Computed values

At the HSE level, a Ce dopant on a Ti site in anti-rutile Ti2N (6.25% Ce) shows an electronic density of states near the Fermi level (within about 0.4 eV) of 0.399 states/eV per atom.
According to DFT-LDA, a sheet of NbSe2IBr (space group P-1) (1 layer) has a hole conductivity effective mass (directional harmonic mean) of 1.337 m_e.
According to GGA-PBEsol, the neutral Al self-interstitial in orthorhombic Al1 Ga1 N1 P1 (space group No. 31) (32-atom cell, from the pure elements) has an energy of formation of 2.35 eV.
At the WC level, P substituting for S in Cs2PdS2 (space group Immm) (1 in 14) shows a calculated HOMO-LUMO energy gap ΔEHL of 0.211 eV.
According to OFR2, a neutral Si vacancy (site 4 of 5) in monoclinic C7 Si5 (space group No. 6) (24-atom cell, Si-rich) (remark: doubtful: it includes the strain energy of another functional's geometry) has an energy of formation of 2.89 eV.
According to LC-ωPBE, a substitutional Cl impurity (site 2 of 2) in graphite (C) (space group No. 194) (2.78% Cl) (remark: doubtful: a missing or small moment may come from starting with too little spin, or none) has a M_tot per cell of 0.000 μ_B and a maximum atom-resolved spin moment of 0.000 μ_B.
At the HLE17 level, a Ru dopant on a Ni site (site 1 of 2) in alpha-NiMoO4 (1 in 4) shows a M_tot per cell of 6.013 μ_B and a maximum atom-resolved spin moment of 1.588 μ_B.
According to GGA-PBEsol, a neutral La vacancy in monoclinic K1 La1 Se4 Si1 (space group No. 4) (28-atom cell) (remark: doubtful) has a M_tot per cell of 0.202 μ_B and a maximum atom-resolved spin moment of 0.020 μ_B.
According to GGA-PBEsol, a Li dopant on a Cu site (site 3 of 3) in tetragonal Cu3 Ti1 Zn4 (space group No. 123) (1 in 12) has an electronic density of states near the Fermi level (within about 0.4 eV) of 0.489 states/eV per atom.
According to SevenNet-0 (machine-learned potential), ZrAuNi4 (space group F-43m) has a Poisson's ratio from the Hill-averaged bulk and shear moduli of 0.359, an isotropic aggregate VP of 4.892 km/s, a transverse sound velocity vt of the polycrystalline aggregate of 2.295 km/s and a θD from elastic constants of 324.0 K.
According to r2SCAN+rVV10, tetragonal Al1 Cu2 Ni1 (space group No. 119) has an average volume per atom of 11.5 Å³/atom.
According to r²SCAN, a neutral In vacancy (site 1 of 2) in orthorhombic In2 Ni6 Sb1 Sn1 (space group No. 25) (30-atom cell) has an average outward relaxation of the first-neighbor shell around the defect of 0.055 Å and a maximum host-atom displacement Δr_max of 0.492 Å.